r²SCAN predicts that Y₆FeIn₂ in P-62m has an E_form of -0.30 eV atom⁻¹.
r²SCAN+U+rVV10 gives TlCoMnCl₆ in P1 an E_form of -1.15 eV atom⁻¹.
r²SCAN predicts that SrNi4P3 in P4/mmm has an E_form of -0.73 eV atom⁻¹.
r²SCAN gives Sr₅Cu₄ in P6₃/mcm an E_form of 0.14 eV atom⁻¹.
r²SCAN predicts that CaAgAs in P6₃mc has an E_form of -0.86 eV atom⁻¹.
r²SCAN gives V₄Fe₄Ir₅ in I4/m an E_form of -0.31 eV atom⁻¹.
r²SCAN predicts that Y₂MnIr₂ in Immm has an E_form of -0.79 eV atom⁻¹.
r²SCAN gives RhAu₂In₂Bi₂ in C2/m an E_form of -0.21 eV atom⁻¹.
r²SCAN predicts that Ag₂Zn₂Ga in P4/mbm has an E_form of 0.08 eV atom⁻¹.
r²SCAN+rVV10 predicts that Cs₃VO₂S₂ in Imm2 has an E_form of -1.89 eV atom⁻¹.
r²SCAN gives Eu₂TbPuO₆ in C2/m an E_form of -3.41 eV atom⁻¹.
r²SCAN+rVV10 predicts that Rb₄La₃UTe₈ in R-3m has an E_form of -1.62 eV atom⁻¹.
r²SCAN+rVV10 predicts that CsY₅S₈ in C2/m has an E_form of -2.35 eV atom⁻¹.
r²SCAN predicts that Ta₅Nb₄Mo in P4/mmm has an E_form of -0.03 eV atom⁻¹.
r²SCAN predicts that Bi₃O₂(PO₄)₂ in P-1 has an E_form of -1.81 eV atom⁻¹.
r²SCAN predicts that Ca₂CuSn₆ in Amm2 has an E_form of -0.33 eV atom⁻¹.
r²SCAN gives K2LuIrO6 in Fm-3m an E_form of -1.89 eV atom⁻¹.
r²SCAN gives Li₃Ru₂O₆ in C2/m an E_form of -1.58 eV atom⁻¹.
r²SCAN predicts that Mg₅RhPt₆ in Immm has an E_form of -0.75 eV atom⁻¹.
r²SCAN gives Ba₃HfNb₄O₁₅ in P4bm an E_form of -3.22 eV atom⁻¹.
r²SCAN gives Y3ScAl8 in R3m an E_form of -0.56 eV atom⁻¹.
r²SCAN+rVV10 predicts that RbErSnTe₃ in P2₁/m has an E_form of -1.16 eV atom⁻¹.
r²SCAN gives TaVCrRu in P4mm an E_form of -0.24 eV atom⁻¹.
r²SCAN+rVV10 gives Rb2PbO2 in P-1 an E_form of -1.41 eV atom⁻¹.